O vacancy with 2 added H atoms near the monoclinic HfO$_2$(001)/amorphous SiO$_2$ interface, 0.2 Å from interface 1 in m-HfO$_2$
functional: TASK
remark: one site in one model; one charge is only metastable; the passivant doesn't stay bonded at the defect; the defect moves or rebonds away from this site; a nearby site is lower; a lower state of another sort isn't counted; the same calculation in HSE06 missed its lab check
defect level (+4/+3) measured from the valence band edge of monoclinic HfO$_2$: 6.44 eV